Calculated properties

r²SCAN gives interstitial Pd diffusion in tetragonal Ta₄N₃ [I4/mmm, tetragonal] (defect rock salt, vacancies ordered) (remark: not checked against measurements; the ideal crystal is unstable in this method) a migration energy in the (001) plane of 4.13 eV, an upper bound on the migration barrier for three-dimensional diffusion of 4.53 eV and a dissolution energy of Pd at the rate-limiting saddle point (reference: bulk palladium) of 8.96 eV. r2SCAN+rVV10 gives the polar Pca2₁ phase of Hf₀.₅Zr₀.₅O₂ with 12.5 cat.% Gd and compensating vacancies on 3.12% of O sites (ε = -2% (biaxial), (001) film, Hf₁₄Zr₁₄Gd₄O₆₂ SQS supercell, uniform P reversal, oxygen moving across the cation planes via a Pbcm structure) (remark: this method missed its lab check; real films switch at far lower fields) an ideal coercive field from the steepest point of the switching energy profile, forward of 20.9 MV/cm and a backward-switching intrinsic Ec, from the steepest gradient of the energy–polarization path of 16.8 MV/cm. PBEsol on HSE06 geometries predicts that the Ca_Al-Zr_Al associate in 2H-AlN (charge -1, spin 1/2, about Cs symmetry, nucleus: N with 2 Al at 1.81 Å, 1 Zr at 2.09 Å and 1 Ca at 2.21 Å, 2.09 Å from the atom with the most spin) has a ¹⁴N isotropic hyperfine coupling constant of -0.12 MHz, a dipolar hyperfine coupling T of ¹⁴N (A∥ = A_iso + 2T) of 1.70 MHz, a quadrupolar coupling constant CQ for nitrogen-14 of -0.93 MHz and an atomic spin population (Voronoi partitioning) of 0.051 electrons. r2SCAN+rVV10 predicts that the reaction H(g) → H(surface) on initially bare cubic TaN(100), after adsorbing 5.2 H per nm² (0.77 nm² cell) (remark: not checked against measurements; r2SCAN+rVV10's magnetism here may be an artefact; the slab may be too thin; the starting surface has a lower form) has a cumulative average reaction energy up to this coverage, starting from zero of -2.74 eV. harmonic transition-state theory on RPBE//rev-vdW-DF2 gives the surface reaction AlClI₂* → AlClI* + I* over θ-CuAl₂(101) (Al/Cu termination) a log10(k1/s⁻¹), forward step, T = 200 °C of 12.2, a log10(k1/s⁻¹), forward step, T = 300 °C of 12.2, a log10(k1/s⁻¹), forward step, T = 400 °C of 12.3, a log10 of the backward rate constant in site⁻¹ s⁻¹ at 300 °C and unit coverages of 10.9 and a log10 of the reaction probability per incident gas molecule at 300 °C of 0.0. LAK on r2SCAN geometries predicts that a Zn atom (bonded to 4 O at 1.90 to 2.03 Å) (the higher in coupling of 2 such) in amorphous gallium-zinc oxide (1:5 Ga:Zn) (pristine structure from quench run 4) (remark: such values missed their lab check; a learned potential made the glass) has a ⁶⁷Zn NMR quadrupolar coupling parameter C_Q of 18.2 MHz. B2GP-PLYP-D3(BJ)//ωB97X-D3(BJ) predicts that the gas-phase dissociative ionization e⁻ + Hf(NHMe)(NMe2)3 → Hf(NHMe)(NMe2)2 + NMe2⁺ (rearranged) + 2 e⁻ (remark: not checked against measurements) has a thermodynamic energy threshold E_thr at 0 K of 9.89 eV. ωB97M-V/SMD//B3LYP-D4 with no outer waters gives [Ti(H₂O)₆]³⁺(aq) + C₄H₄O₆²⁻(aq) ⇌ [Ti(C₄H₄O₆)(H₂O)₄]⁺(aq) + 2 H₂O (ligand, in any protonation state: L-tartrate) (remark: this method missed its lab check; the method's mean absolute error on like measurements is 9.3 log units) a log10 K_assoc at T = 25 °C of 20.4 and a standard-state reaction Gibbs free energy (25 °C) of -116.2 kJ mol⁻¹. HSE06 (partly with r2SCAN force constants) + T-matrix and Boltzmann transport gives the Cr_Ga defect in wurtzite GaN [P6₃mc, hexagonal] (neutral charge state, spin moment 3 μB, defect density 1×10²⁰ cm⁻³, within the RTA at 300 K) (remark: the same calculation in r2SCAN missed its lab check; leaves out scattering by the defect's spin or reorientation; from a small supercell, whose images affect the defect strongly; the force constants are rough) a phonon frequency at 50% cumulative lattice thermal conductivity of 3.2 THz and a phonon mean free path Λ corresponding to a normalized cumulative thermal conductivity of 50% of 180 nm. HSE06 gives Sc on Hf's site next to a vacancy of O in monoclinic HfO2 [P21/c] (in its lowest form at each charge) (remark: not checked against measurements) a V_rel (q = +1, EF = VBM) of -0.9 Å³, a relaxation volume (charge state +1, electron reservoir at the CBM) of -0.8 Å³, a strain derivative of the defect formation energy, dE_f/dε, for biaxial tension in the (001) plane, q = +1, EF at the VBM of 28 meV/% and a dE_f/dε (uniaxial stress ∥ [100], tensile ε > 0, q = +1, EF = E_VBM) of 19 meV/%. CCSD(T)//ωB97X-D3(BJ) gives dissociative ionization of gaseous HfF₄(AsH₃) to HfF₄⁺ + AsH₃ + 2e⁻ by electron impact (remark: not checked against measurements) a thermodynamic energy threshold E_thr at 0 K of 14.64 eV. r2SCAN with a full core hole predicts that an O atom (neighbours Ga at 1.83 Å (which has 4 O), In at 2.10 Å (6 O), In at 2.21 Å (6 O)) in amorphous In-Ga-Zn-O (In:Ga:Zn = 2:1:1) (pristine structure from quench run 5, 1 eV line broadening, absolute energy scale set by the measured peak of ZnO) (remark: such values missed their lab check; a learned potential made the glass) has an O K-edge absorption threshold (taken at a cross-section of 0.25 Mb) of 531.86 eV, an O K-edge XAS intensity-weighted average energy (IWAE, 528–548 eV) of 538.33 eV, an O K-edge XANES peak energy (peak 1 of 3) of 533.6 eV, an absorption peak position E_peak at the O K edge (peak 2 of 3) of 538.6 eV and a position of the 3rd of 3 oxygen K-edge X-ray absorption peaks of 541.6 eV.